Calculated properties

[PBE] zircon-type gadolinium vanadate, -2% isotropic strain within the (001) plane: (001) out-of-plane strain = 1.240 %
[LDA] rutile tungsten dioxide, +1.5% isotropic strain within the (001) plane: (001) out-of-plane strain = -0.875 %
[PBEsol] trirutile lithium hexafluorotitanate, -1.5% isotropic strain within the (001) plane: (001) out-of-plane strain = 0.836 %
[PBEsol] BaCaRuO4 (space group I4mm), -3% biaxial strain in the (001) plane: (001) out-of-plane strain = 1.950 %
[PBEsol] tetragonal ScBa₂NbO₆ (space group P4/mmm), +1.5% isotropic strain within the (001) plane: (001) out-of-plane strain = -0.882 %
[PBE] Ba2FeTaO6 (space group P4/mmm), -2% biaxial strain in the (001) plane (remark: not the ground state): (001) out-of-plane strain = 2.308 %
[PBEsol] defect chalcopyrite ZnGa2Se4 (space group I-4), -2% biaxial strain in the (001) plane: (001) out-of-plane strain = 1.924 %
[PBE] tetragonal GeSi₅ (space group I-4m2), -1.5% isotropic strain within the (001) plane: (001) out-of-plane strain = 1.106 %
[PBEsol] tetragonal Ba₂TiSnO₆ (space group P4/mmm), -2.25% isotropic strain within the (001) plane: (001) out-of-plane strain = 1.613 %
[PBE] tetragonal Ti₂Pt₂SiGe (space group P-4m2), +0.8% isotropic strain within the (001) plane: (001) out-of-plane strain = -0.956 %
[PBE] NbVZn6 (space group P4/mmm), +3% biaxial strain in the (001) plane: (001) out-of-plane strain = -2.931 %
[PBE] tetragonal IrCoNiSi₆ (space group I4mm), -1.5% isotropic strain within the (001) plane: (001) out-of-plane strain = 2.042 %
[PBEsol] L10 iron platinum (space group P4/mmm), +0.5% isotropic strain within the (001) plane: (001) out-of-plane strain = -0.515 %
[PBE] TiNb3Ru4 (space group P4/mmm), -2.4% biaxial strain in the (001) plane: (001) out-of-plane strain = 5.080 %
[PBEsol] BaCaW2O8 (space group I-4), -1.5% biaxial strain in the (001) plane: (001) out-of-plane strain = 1.551 %
[PBEsol] tetragonal MnFe₂Ni₉ (space group P4/mmm), -1% isotropic strain within the (001) plane: (001) out-of-plane strain = 1.141 %
[r²SCAN] Sr2ZrRuO6 (space group I4/m), -1.5% biaxial strain in the (001) plane: (001) out-of-plane strain = 1.019 %
[PBEsol] MgZnO2 (space group P4/mmm), -3% biaxial strain in the (001) plane: (001) out-of-plane strain = 2.869 %
[LDA] tetragonal CrMn₂GaN (space group P4/mmm), -2% isotropic strain within the (001) plane: (001) out-of-plane strain = 1.055 %
[PBEsol] tetragonal MnFeNi (space group I4mm), +1.5% isotropic strain within the (001) plane: (001) out-of-plane strain = -3.824 %
[PBEsol] tetragonal GeSc₂Se₂Te₂ (space group I-4m2), +0.8% isotropic strain within the (001) plane: (001) out-of-plane strain = -0.148 %
[PBE] Fe2Co3Pt3 (space group P-4m2), -0.8% biaxial strain in the (001) plane: (001) out-of-plane strain = 0.901 %
[PBEsol] NbAs (space group I41md), +1% biaxial strain in the (001) plane: (001) out-of-plane strain = -0.942 %
[r²SCAN] TiTaRu2 (space group P4/mmm), -0.5% biaxial strain in the (001) plane: (001) out-of-plane strain = 0.694 %